DFT results

Compound	System	Method	Remark	Result
loss of one H atom from adsorbed RuO(OH) to the Ru(0001) surface, leaving RuO<sub>2</sub>* and H*	-	rev-vdW-DF2	this method missed its lab check	activation barrier from the adsorbed reactant 0.99 eV
dissociation step Al(C5H7O2)* → Al* + C5H7O2* (C5H7O2 = acetylacetonate) on Rh(111)	acac: acetylacetonate	optB88-vdW//rev-vdW-DF2	the same calculation in rev-vdW-DF2 missed its lab check	activation barrier from the adsorbed reactant 1.78 eV
loss of one O atom from adsorbed CH<sub>3</sub>N(CH<sub>3</sub>)CH<sub>2</sub>C(CH<sub>3</sub>)(O)O to the Cu(111) surface, leaving CH<sub>3</sub>N(CH<sub>3</sub>)CH<sub>2</sub>C(CH<sub>3</sub>)O* and O*	-	RPBE//rev-vdW-DF2	-	activation barrier from the adsorbed reactant 0.27 eV
decomposition of chemisorbed or physisorbed AlFI to surface-bound AlF and I on Al/Co-terminated CoAl(110)	-	r2SCAN+rVV10//rev-vdW-DF2	the same calculation in rev-vdW-DF2 missed its lab check; a bond is so stretched that an adsorbate may be little more than its pieces; the slab's lower magnetic state isn't used	activation barrier from the adsorbed reactant 0.24 eV
CH<sub>2</sub>CHCCH* → CHCHCCH* + H* on the Si-terminated (10-11) surface of hexagonal MoSi<sub>2</sub>	-	RPBE//rev-vdW-DF2	a much lower path may exist	activation barrier from the adsorbed reactant 1.29 eV; energy of the transition state relative to the gas-phase reactant -1.13 eV
dissociation of adsorbed cyclo[CH(CH<sub>2</sub>CH<sub>3</sub>)CH<sub>2</sub>CH<sub>2</sub>CH<sub>2</sub>CH<sub>2</sub>] into cyclo[C(CH<sub>2</sub>CH<sub>3</sub>)CH<sub>2</sub>CH<sub>2</sub>CH<sub>2</sub>CH<sub>2</sub>]* and H* on Mo(110)	-	RPBE//rev-vdW-DF2	the reactant is unbound in this method, so this means little	activation barrier from the adsorbed reactant 1.19 eV
the reaction CH2CHCHCCH2* → CH2CCHCCH2* + H* on Ni/Si-terminated NiSi(010) (axes b < a < c)	-	r2SCAN+rVV10//rev-vdW-DF2	the same calculation in rev-vdW-DF2 missed its lab check; only an estimate, as no saddle converged	activation barrier from the adsorbed reactant 1.01 eV; energy of the transition state relative to the gas-phase reactant -2.93 eV
loss of one H atom from adsorbed CH<sub>3</sub>NHCH<sub>2</sub> to the Ni(111) surface, leaving CH<sub>3</sub>NHCH* and H*	-	r2SCAN+rVV10//rev-vdW-DF2	the same calculation in rev-vdW-DF2 missed its lab check	activation barrier from the adsorbed reactant 0.60 eV
scission of CH<sub>2</sub>N* into CH<sub>2</sub>* and N* on the (011) face of IrSi terminated by Si (axes b < a < c)	-	RPBE//rev-vdW-DF2	-	activation barrier from the adsorbed reactant 2.18 eV
the reaction Ti(N(CH3)2)2* → Ti(N(CH3)2)* + N(CH3)2* on N/Ti-terminated TiN(100)	-	RPBE//rev-vdW-DF2	-	activation barrier from the adsorbed reactant 2.11 eV
dissociation of adsorbed cyclo[CCHCH<sub>2</sub>CH<sub>2</sub>CHCH] into cyclo[CCHCH<sub>2</sub>CHCHCH]* and H* on Co(0001)	-	r2SCAN+rVV10//rev-vdW-DF2	the same calculation in rev-vdW-DF2 missed its lab check	activation barrier from the adsorbed reactant 0.33 eV
reaction PF* → F* + P* on Mo/N-terminated β-Mo2N(001)	-	RPBE//rev-vdW-DF2	the saddle is mainly another motion than the bond's breaking	activation barrier from the adsorbed reactant 0.45 eV